Zn at the Σ7 (0001) twist grain boundary in hcp Ru, one solute atom per 1.33 nm² by PBEsol (remark: the same calculation in r2SCAN missed its lab check) -> segregation energy from a substitutional site in bulk Ru (negative if bound) (most stable site) -0.66 eV
Ru(0001)/β-Si<sub>3</sub>N<sub>4</sub>(0001) CSL heterointerface containing V, A = 1.58 nm² per solute, coincidence lattice of 25:3 surface meshes, azimuthal rotation 30°, Si<sub>3</sub>N<sub>4</sub> strained by 2.6% and 2.6% by PBEsol (remark: not checked against measurements; an idealized interface, with no sites tried inside the Si3N4) -> segregation energy from a substitutional site in bulk Ru (negative if bound) (most stable site) -0.61 eV
Zn at the coincidence interface of Ru(0001) with N-terminated WC-type TaN(0001), one solute atom per 1.01 nm², matched at 16:13 surface cells, rotated by 13.9°, TaN strained by 2.2% and 2.2% by RPBE (remark: not checked against measurements; an idealized interface, with no sites tried inside the TaN) -> segregation energy from a substitutional site in bulk Ru (negative if bound) (most stable site) -0.94 eV